Calculated properties

compound & space group & method & result \\
\hline
rhombohedral In2TeSe & R3m, rhombohedral & HSE06 hybrid DFT & calculated least direct gap 0.80 eV; calculated band gap with spin-orbit coupling 0.72 eV \\
rhombohedral CdZnTeSe & R3m, rhombohedral & HSE06+D3 & calculated least direct gap 1.72 eV; calculated band gap with spin-orbit coupling 1.45 eV; density 5.78 g/cm³; energy above competing phases 32 meV/atom \\
alpha-niobium oxide phosphate & - & HSE06 hybrid DFT & calculated least direct gap 5.12 eV \\
orthorhombic LiMg3InO5 & Cmcm, orthorhombic & HSEsol & calculated least direct gap 4.93 eV; density 4.75 g/cm³; energy above competing phases 29 meV/atom \\
orthorhombic rubidium orthovanadate & Pnma, orthorhombic & HSE06 hybrid DFT & calculated least direct gap 5.52 eV; calculated band gap with spin-orbit coupling 5.50 eV \\
MgZnPN3 & Cc & HSE06 hybrid DFT & calculated least direct gap 5.59 eV \\
Cd2TeS & P-4m2 & HSE06 hybrid DFT & calculated least direct gap 1.38 eV; calculated band gap with spin-orbit coupling 1.15 eV \\
Sc3InN4 & Pm-3m & HSE06 hybrid DFT & calculated least direct gap 1.80 eV \\
Y2AlSiO5N & C2 & HSE06 hybrid DFT & calculated least direct gap 5.63 eV \\
orthorhombic YHf2ZrN5 & Cmcm, orthorhombic & r2SCANh & calculated least direct gap 1.39 eV; density 8.88 g/cm³; energy above competing phases -29 meV/atom \\
monoclinic La6Sc4Ga3Al2O21(BO3) & C2, monoclinic & HSE06 hybrid DFT & calculated least direct gap 4.79 eV; calculated band gap with spin-orbit coupling 4.77 eV; density 5.33 g/cm³; energy above competing phases 40 meV/atom \\
rhombohedral ZnMnF6 & R-3, rhombohedral & HSE06 hybrid DFT & calculated least direct gap 4.90 eV \\
CuMgZnAlS4 & I-4 & HSE06 hybrid DFT & calculated least direct gap 3.33 eV \\
tetragonal perovskite lead(II) titanate & - & HSE06 hybrid DFT & calculated least direct gap 3.98 eV \\
rhombohedral HgSn3Se7 & R-3, rhombohedral & r2SCAN+rVV10 & calculated least direct gap 0.97 eV \\
triclinic Mg2HfSn3I14 & P1, triclinic & HSE06 hybrid DFT & calculated least direct gap 2.56 eV; density 4.31 g/cm³ \\